Simulation summary

| crystal | system | theory | remark | log10 of the equilibrium fractional coverage by the intact molecule, ignoring reactions (250 °C) |
|---|---|---|---|---|
| amorphous SiO2 with 4.1 OH/nm² | H2 adsorbed on a full inhibitor layer of (dimethylamino)trimethylsilane (bound by SiMe3(NMe2) + H* → SiC3H9* + C2H7N; 2.8 per nm²), 1.45 nm² cell, gas at 10 Pa | transition-state theory on optB88-vdW//r2SCAN+rVV10 | r2SCAN+rVV10 missed its lab check on layers' densities and losses; one patch of a glass that a learned potential made; the slab has a lower form | -6.4 |